When an O vacancy near the interface of amorphous HfO2 on monolayer WSe2 (2.0 Å into the amorphous HfO2 from interface 1, at a site bonded to 3 Hf) is calculated with TASK (remark: one site in one model; one charge is only metastable; the defect moves or rebonds away from this site; includes a wider rearrangement of the stack; a lower structure may be missing; the same calculation in HSE06 missed its lab check), the transition level above valence band of monolayer WSe2 (+2/+1) is 2.29 eV and the transition level above valence band of monolayer WSe2 (+2/0) is 2.02 eV.

When an O vacancy near the interface of amorphous Al2O3 on monolayer WSe2 (within a-Al2O3, 4.9 Å beyond interface 2, first shell of 3 Al) is calculated with HISS (remark: one site in one model; not converged with the cell's size; a lower structure may be missing; the same calculation in HSE06 missed its lab check), the transition level above valence band of monolayer WSe2 (+2/0) is 1.51 eV.

When interstitial H near the interface of h-BN on monolayer WSe2 (0.5 Å into the monolayer WSe2 from interface 2, bonded to 1 N at charge +1, bonded to 1 B at charge -1) is calculated with TASK (remark: one site in one model; includes a wider rearrangement of the stack; not converged with the cell's size; the same calculation in HSE06 missed its lab check), the transition level above valence band of monolayer WSe2 (+1/-1) is 1.18 eV.